Task: estimate the r²SCAN+rVV10 shifted to the HSE06 gap result for C₁₅H₁₄BrN₂O₃V (Pc).
Answer: refractive index at 589 nm (at 29° from c) 1.80, refractive index at 589 nm (along b) 1.96 and refractive index at 589 nm (at 28° from a) 2.07

Task: estimate the r²SCAN shifted to the HSE06 gap result for Cr1 O5 P2 Rb1 S2 (C2).
Answer: refractive index at 589 nm (at 45° from a) 1.74, refractive index at 589 nm (along b) 1.74 and refractive index at 589 nm (at 37° from c) 1.86

Q: What does r²SCAN shifted to the HSE06 gap give for Cs1 H2 N1 (P1)?
A: The refractive index at 589 nm (at 23° from a) is 1.63, the refractive index at 589 nm (at 43° from b) is 1.66 and the refractive index at 589 nm (at 54° from c) is 1.72.

Q: What does r²SCAN+rVV10 shifted to the HSE06 gap give for Cl6 In1 Li2 Rb1 (R3̄)?
A: The refractive index at 589 nm (across c) is 1.67 and the refractive index at 589 nm (along c) is 1.66.